First-principles data

Within DFT-r2SCAN, Mn5B3 [I4/mcm] is found to have a modulus of elasticity in shear of 167 GPa and an elastic modulus (E) of 389 GPa.

Within DFT-r2SCAN, AgMg2GaTe4 [Pmn21] is found to have a modulus of elasticity in shear of 15 GPa and an elastic modulus (E) of 39 GPa.

Sc4AsS3 [I4/mmm, #139] was studied in r2SCAN+rVV10, where its modulus of elasticity in shear equals 64 GPa and its elastic modulus (E) equals 159 GPa.

Within DFT-r2SCAN, NaTaN2 [R-3m] is found to have a modulus of elasticity in shear of 107 GPa and an elastic modulus (E) of 258 GPa.

Experiment gives Li2O (Fm-3m) a Young's modulus of 140 GPa (ceramic). Within DFT-r2SCAN, alpha-lithium oxide is found to have a modulus of elasticity in shear of 76 GPa and an elastic modulus (E) of 177 GPa.

Lu17Al6TaO36 [P1, #1] was studied in DFT-r2SCAN, where its modulus of elasticity in shear equals 77 GPa and its elastic modulus (E) equals 202 GPa.

Within r2SCAN+rVV10, ZrSbSe [C2/m, #12] is found to have a modulus of elasticity in shear of 59 GPa and an elastic modulus (E) of 146 GPa.

Sc4N3 [R-3m] was studied in DFT-r2SCAN, where its modulus of elasticity in shear equals 88 GPa and its elastic modulus (E) equals 220 GPa.

Within r2SCAN+U, Ni2VO2(BO3) [P21212, #18] is found to have a modulus of elasticity in shear of 80 GPa and an elastic modulus (E) of 210 GPa.

Within DFT-r2SCAN, Ni2InSbO6 [R3] is found to have a modulus of elasticity in shear of 82 GPa and an elastic modulus (E) of 214 GPa.

Within r2SCAN+rVV10, Pb5Bi4 [C2/m, #12] is found to have a modulus of elasticity in shear of 10 GPa and an elastic modulus (E) of 27 GPa.

Within r2SCAN+U+rVV10, Ti4VO8 [P1, #1] is found to have a modulus of elasticity in shear of 77 GPa and an elastic modulus (E) of 189 GPa.